DFT results

We ran ωB97M-V//ωB97X-D3(BJ) on electron-impact cracking of V(OH)4 gas to V(OH)3⁺ + OH + 2e⁻ (remark: not checked against measurements) and found that its reaction threshold energy from thermochemistry at 0 K is 11.49 eV.
We ran r2SCAN-D4//ωB97X-D3(BJ) on the gas-phase dissociative electron attachment e⁻ + ZnEt(NMe2) → ZnEt + NMe2⁻ (remark: not checked against measurements) and found that its reaction threshold energy from thermochemistry at 0 K is 2.28 eV.
When the gas-phase dissociative electron attachment e⁻ + Co(O)H → CoH + O⁻ is calculated with B2GP-PLYP-D3(BJ)//ωB97X-D3(BJ) (remark: not checked against measurements; spin-contaminated; an electronic state is unsure), the reaction threshold energy from thermochemistry at 0 K is 3.25 eV.
We ran B2GP-PLYP-D3(BJ)//ωB97X-D3(BJ) on the gas-phase dissociative electron attachment e⁻ + ZnMe(NHMe) → ZnMe + NHMe⁻ (remark: not checked against measurements) and found that its reaction threshold energy from thermochemistry at 0 K is 2.88 eV.
We ran ωB97M-V//ωB97X-D3(BJ) on the gas-phase dissociative ionization e⁻ + RuCpEt(CO) → RuEt(CO) + Cp⁺ + 2 e⁻ (remark: not checked against measurements) and found that its reaction threshold energy from thermochemistry at 0 K is 12.42 eV.
When the LaCl2⁺ + Cl + 2e⁻ channel in electron ionization of gaseous LaCl3 is calculated with PBE0-D3(BJ)//ωB97X-D3(BJ) (remark: not checked against measurements), the reaction threshold energy from thermochemistry at 0 K is 11.17 eV.
We ran PBE0-D3(BJ)//ωB97X-D3(BJ) on the gas-phase dissociative ionization e⁻ + Te(OH)(OEt) → Te(OH)⁺ + OEt + 2 e⁻ (remark: not checked against measurements; a structure keeps a stray imaginary mode) and found that its reaction threshold energy from thermochemistry at 0 K is 10.78 eV.
When the gas-phase dissociative electron attachment e⁻ + ZnH(iPr) → Zn(iPr) + H⁻ is calculated with r2SCAN-D4//ωB97X-D3(BJ) (remark: not checked against measurements), the reaction threshold energy from thermochemistry at 0 K is 2.46 eV.
We ran PBE0-D3(BJ)//ωB97X-D3(BJ) on dissociative attachment (e + Au(PF3) → PF3⁻ + Au, gas phase) (remark: not checked against measurements) and found that its reaction threshold energy from thermochemistry at 0 K is 1.02 eV.
We ran CCSD(T)//ωB97X-D3(BJ) on the gas-phase DEA reaction LuI2 + e⁻ → LuI + I⁻ (remark: not checked against measurements) and found that its reaction threshold energy from thermochemistry at 0 K is 0.03 eV.
We ran B2GP-PLYP-D3(BJ)//ωB97X-D3(BJ) on the gas-phase dissociative ionization e⁻ + Li(O2CH) → Li⁺ + O2CH + 2 e⁻ (remark: not checked against measurements) and found that its reaction threshold energy from thermochemistry at 0 K is 10.89 eV.
We ran PBE0-D3(BJ)//ωB97X-D3(BJ) on the gas-phase dissociative electron attachment e⁻ + SiF3(SMe) → SiF3 + SMe⁻ (remark: not checked against measurements) and found that its reaction threshold energy from thermochemistry at 0 K is 2.18 eV.
When the gas-phase ion-pair formation e⁻ + AlMe2(SiMe3) → AlMe2⁺ + SiMe3⁻ + e⁻ is calculated with r2SCAN-D4//ωB97X-D3(BJ) (remark: not checked against measurements), the reaction threshold energy from thermochemistry at 0 K is 8.27 eV.
When the gas-phase EI fragmentation Si2F6 + e⁻ → [SiF3]⁺ + SiF3 + 2e⁻ (parent molecule: hexafluorodisilane) is calculated with PBE0-D3(BJ)//ωB97X-D3(BJ) (remark: not checked against measurements), the reaction threshold energy from thermochemistry at 0 K is 12.77 eV.
When the gas-phase dissociative electron attachment e⁻ + AuMe(CNMe) → Au(CNMe)⁻ (as loosely held pieces) + CH3 (CNMe: methyl isocyanide) is calculated with r2SCAN-D4//ωB97X-D3(BJ) (remark: not checked against measurements), the reaction threshold energy from thermochemistry at 0 K is 1.83 eV.
We ran ωB97M-V//ωB97X-D3(BJ) on the gas-phase dissociative ionization e⁻ + Si(OMe)2(OiPr) → Si(OMe)2 + OiPr⁺ (rearranged) + 2 e⁻ (remark: not checked against measurements) and found that its reaction threshold energy from thermochemistry at 0 K is 8.26 eV.
We ran B2GP-PLYP-D3(BJ)//ωB97X-D3(BJ) on the gas-phase ion-pair formation e⁻ + GeMe2Br → GeMeBr⁺ + CH3⁻ + e⁻ (remark: not checked against measurements) and found that its reaction threshold energy from thermochemistry at 0 K is 10.35 eV.
We ran PBE0-D3(BJ)//ωB97X-D3(BJ) on the gas-phase dissociative electron attachment e⁻ + W(CO)4(SMe2) → W(CO)3(SMe2)⁻ + CO (remark: not checked against measurements) and found that its reaction threshold energy from thermochemistry at 0 K is 0.76 eV.
We ran ωB97M-V//ωB97X-D3(BJ) on the reaction GaOCl(g) + e⁻ → GaO⁻(g) + Cl(g) (remark: not checked against measurements) and found that its reaction threshold energy from thermochemistry at 0 K is 1.10 eV.
We ran ωB97M-V//ωB97X-D3(BJ) on the CF2OCFCF2⁺ + F + 2e⁻ channel in electron ionization of gas-phase CF3OCF=CF2 (parent molecule: perfluoro(methyl vinyl ether)) and found that its reaction threshold energy from thermochemistry at 0 K is 13.41 eV.
When the gas-phase dissociative electron attachment e⁻ + Ta(NtBu)H3 → Ta(NtBu)H2⁻ + H is calculated with r2SCAN-D4//ωB97X-D3(BJ) (remark: not checked against measurements; a ground state's spin is unsure), the reaction threshold energy from thermochemistry at 0 K is 2.49 eV.
We ran PBE0-D3(BJ)//ωB97X-D3(BJ) on the gas-phase dissociative ionization e⁻ + SnMeBr2 → SnMeBr + Br⁺ + 2 e⁻ (remark: not checked against measurements) and found that its reaction threshold energy from thermochemistry at 0 K is 13.86 eV.
We ran CCSD(T)//ωB97X-D3(BJ) on the gas-phase dissociative ionization e⁻ + CH2NH2 → CH2=NH⁺ + H + 2 e⁻ (parent molecule: aminomethyl radical) (remark: not checked against measurements) and found that its reaction threshold energy from thermochemistry at 0 K is 11.45 eV.
We ran CCSD(T)//ωB97X-D3(BJ) on the reaction InOF(g) + e⁻ → InO⁻(g) + F(g) (remark: not checked against measurements) and found that its reaction threshold energy from thermochemistry at 0 K is 1.70 eV.